Calculated properties

Crystal, Symmetry, System, Method, Result
trigonal Cu₂Al₃, P3̄m1, (011̄1) facet, r²SCAN, specific surface energy 1.17 J/m²
monoclinic FeCoP₄, P2₁/c, (001) facet, RPBE, H adsorption energy (RPBE) -0.26 eV